Formula & Space group & Method & Result \\
\hline
thallium gold oxide (TlAu3O6) & C2/m, monoclinic & HSE & calculated least direct gap 2.57 eV; calculated band gap with spin-orbit coupling 2.48 eV; calculated least direct gap with spin-orbit coupling 2.54 eV \\
niobium sulfide (Nb21S8) & I4/m, tetragonal & r²SCAN & bulk modulus 192 GPa \\